Calculated properties

| crystal | system | functional | V-C distance (center to ligand) [Å] | shortest V-Cl distance (center to ligand) [Å] | longest V-Cl distance (center to ligand) [Å] | C-V-Cl angle [degrees] | smallest Cl-V-Cl angle [degrees] | largest Cl-V-Cl angle [degrees] |
|---|---|---|---|---|---|---|---|---|
| gaseous VPhCl3⁺ | singlet, cation of: trichloro(phenyl)vanadium | ωB97X-D3(BJ) | 1.878 | 2.057 | 2.069 | 108 | 111 | 112 |